With rev-vdW-DF2, we obtain for the reaction MoO(Cp)* → MoO* + (Cp)* on Mo(321) a d(Mo–C) at the transition state for the bond being cleaved of 2.56 Å, an imaginary frequency of the transition state (magnitude, rigid slab) of 37 cm-1, a net Bader charge of the adsorbate at the transition state of -1.57 e and a ZPE correction to the forward barrier of 0.00 eV.